Calculated properties

- an O vacancy near the interface of amorphous HfO2 on amorphous In3GaZn2O8, 3.4 Å into the amorphous HfO2 from interface 1, at a site bonded to 3 Hf: HSE06 (remark: one site in one model; one charge is only metastable; not converged with the cell's size; this method missed its lab check; includes rebonding) vertical CTL (0 → +1) referenced to the VBM of a-In3GaZn2O8 2.09 eV, relaxation energy after the vertical transition from charge 0 to +1 1.11 eV, ΔQ (+1/0) 7.2 amu^½ Å